DFT results

r²SCAN+rVV10 gives Zr4V3CrGe4 (space group C2/m, No. 12) (under 15 GPa pressure) a density of states within about 0.4 eV of the Fermi energy of 0.421 states/eV per atom.